When the reaction PH2C(CH3)3(g) → PHC(CH3)3* + H* (dissociative adsorption; PHC(CH3)3 goes to the In atom and H to the Sb atom) at two bonded surface atoms (bare In and bare Sb) on clean InSb(110) (1.80 nm² cell) is calculated with r2SCAN+rVV10, the transition-state interatomic distance of the P–In bond made in the reaction is 2.57 Å, the transition-state interatomic distance of the H–Sb bond made in the reaction is 1.87 Å, the transition-state interatomic distance of the P–H bond broken in the reaction is 1.95 Å and the lower bound on the imaginary frequency of the transition state is 618 cm^-1.